Simulation summary

compound & case & method & remark & result \\
\hline
gaseous CuCp(N2) & name: (cyclopentadienyl)(dinitrogen)copper & ωB97M-V//ωB97X-D3(BJ) & a structure keeps a stray imaginary mode & ΔE for cation relaxation from the neutral equilibrium structure -0.13 eV \\
tungsten aluminum boride MAB phase & J ⟂ [001] within the (010) surface plane, single crystal, Fuchs-Sondheimer-type diffuse surfaces with p = 0 & r2SCAN + a Boltzmann size-effect model & not checked against measurements; its bulk resistivity comes from a calculation that missed its lab check & thin-film resistivity at 295 K and 5 nm thickness 18.3 μΩ·cm; thin-film resistivity at 295 K and 10 nm thickness 15.0 μΩ·cm; thin-film resistivity at 295 K and 20 nm thickness 13.2 μΩ·cm \\
In-Ga-Zn oxide (amorphous, 1:3:6 metal atomic ratio) & O atom (neighbours Ga at 1.87 Å (which has 4 O), Ga at 1.88 Å (4 O), Zn at 2.07 Å (4 O); 3.44 Å from the defect) at interstitial H (charge -1; as H on metal; nearest metals Zn at 1.6 Å, Ga at 2.4 Å, Zn at 2.8 Å, Zn at 2.9 Å and Zn at 3.0 Å) & r2SCAN & not checked against measurements; a learned potential made the glass; usually not the lowest form at this charge; without the cell's charged background, about 0.2 eV higher per unit of positive charge; with the core hole its sign may differ & initial-state ΔBE(O 1s) vs. the O mean in the defect-free film 0.30 eV; O 1s binding energy shift in the initial-state approximation, relative to the same atom without the defect -0.19 eV \\
gas-phase dissociation In(OEt)3 → In(OEt)2 + OEt & - & PBE0-D3(BJ)//ωB97X-D3(BJ) & not checked against measurements; a structure keeps a stray imaginary mode & 0 K bond dissociation energy 2.67 eV \\
reaction Ir(Me-amd)(CO)2* → Ir(CH3NC(CH3)NCH2)(CO)2* + H* on Ir(111) & Me-amd: N,N'-dimethylacetamidinate & rev-vdW-DF2 & the barrier may be too low, as DFT didn't follow the whole path & carbon-hydrogen distance in the activated complex (bond being broken) 1.64 Å; ν‡ (magnitude of the imaginary frequency, fixed slab) 353 1/cm; Q$_{ads}$^TS (Bader, net) -0.18 e; zero-point energy contribution to the forward activation barrier -0.12 eV \\
reaction TaClBr(g) → TaCl(g) + Br(g) & - & PBE0-D3(BJ)//ωB97X-D3(BJ) & not checked against measurements; includes a large, rough spin-orbit shift; a ground state's spin is unsure & 0 K bond dissociation energy 4.62 eV \\
amorphous In-Ga mixed oxide with a molar In-to-Ga ratio of 1:1 & O atom (neighbours In at 2.16 Å (which has 6 O), In at 2.16 Å (6 O), In at 2.22 Å (5 O), In at 2.32 Å (4 O); 3.7 Å from the defect) at an O vacancy (charge 0; the missing O was bonded to 4 In; nearest metals In at 1.7 Å, In at 2.1 Å, In at 2.5 Å, In at 2.6 Å and Ga at 3.8 Å) & r2SCAN ΔSCF & not checked against measurements; a learned potential made the glass; includes a lasting rearrangement of the glass & O 1s binding energy relative to the average for oxygen in the defect-free film -0.25 eV \\
bare ruthenium(0001) & reaction Ru(EtCp)2 → C14H17Ru* + H* (by C-H scission; Ru(EtCp)2 = bis(ethylcyclopentadienyl)ruthenium) at a full inhibitor layer of ethanethiol (bound by EtSH → C2H5S* + ½ H2; 6.3 per nm²), supercell area 1.57 nm², p$_{gas}$ = 10 Pa & transition-state theory on optB88-vdW//r2SCAN+rVV10 & not checked against measurements; a higher saddle may lie on the way; an unconfirmed saddle; assumes that the H is carried off; with estimated vibrations & log10 of the site-normalised net rate (s⁻¹) at 150 °C, parallel reactions not considered -23.7; log10 of the site-normalised net rate (s⁻¹) at 250 °C, parallel reactions not considered -19.5; log10 of the site-normalised net rate (s⁻¹) at 350 °C, parallel reactions not considered -16.6 \\
isolated neutral S–Ge atom pair & lowest-energy spin-unrestricted solution found & scalar-relativistic r2SCAN & - & expectation value of the S² operator with the atoms 0.2 Å apart 2.00; expectation value of the S² operator with the atoms 0.25 Å apart 2.00; expectation value of the S² operator with the atoms 0.3 Å apart 0.00; expectation value of the S² operator with the atoms 0.35 Å apart 2.01; expectation value of the S² operator with the atoms 0.4 Å apart 2.01; expectation value of the S² operator with the atoms 0.45 Å apart 2.01 \\
rock-salt magnesium oxide & B$_{\mathrm{Mg}}$, defect charge -1, B in a relaxed off-site position, scattering by free carriers excluded, 1e20 defects per cm³ & HSE06 (partly with r2SCAN force constants) + T-matrix and Boltzmann transport & the same calculation in r2SCAN missed its lab check on dopants that give free carriers; the defect's scattering is probably a little low & mean defect scattering rate of 2 THz phonons 1.1 ns⁻¹; mean defect scattering rate of 3 THz phonons 7.5 ns⁻¹; mean defect scattering rate of 4 THz phonons 48 ns⁻¹; mean defect scattering rate of 6 THz phonons 190 ns⁻¹; mean defect scattering rate of 8 THz phonons 170 ns⁻¹; mean defect scattering rate of 12 THz phonons 220 ns⁻¹ \\
(111)-cut slab of cubic ZrO$_2$ (P$\bar{4}$3m) with 5 cationic layers and vacuum on both sides & H$_2$O coverage of 4 per 45 Å² on each side & r2SCAN on r2SCAN+rVV10 geometries & the same calculation in r2SCAN+rVV10 missed its lab check; the film left that phase as it relaxed, and what it became depends on the search; the bare film was held to its symmetry & ΔE per adsorbed H$_2$O with respect to the clean film (negative when adsorption is favored) -1.109 eV \\
bare W(110) versus amorphous Si$_3$N$_4$ with 4.3 NH$_2$ and 4.3 NH per nm² & initial uptake of tricarbonyl(cycloheptatriene)molybdenum after the inhibitor aniline (100 Pa; a full layer wherever it stays), precursor pressure of 10 Pa & transition-state theory on r2SCAN+rVV10 (no better than guessing on published processes) & this method missed its lab check on sticking probabilities; first steps on ideal surfaces, not a film's selectivity; one patch of a glass that a learned potential made; the slab has a lower form; this approach missed its lab check on selectivity; uptake on W(110) may be too high & orders of magnitude by which uptake on W(110) is faster than on Si$_3$N$_4$ at 150 °C 13.5; orders of magnitude by which uptake on W(110) is faster than on Si$_3$N$_4$ at 250 °C 12.0; orders of magnitude by which uptake on W(110) is faster than on Si$_3$N$_4$ at 350 °C 11.0 \\